Simulation summary

DFT (PBEsol) gives the (100) facet of silver metaborate (C2/c) (8.7 Å thick film) an ionization potential of 6.12 eV.
DFT (PBEsol) predicts that the (100) facet of LaIr<sub>2</sub>Ga<sub>2</sub> (P4/nmm) (8.5 Å thick film) has a DOS near E<sub>F</sub> (about ±0.2 eV) of 0.519 states/eV per atom.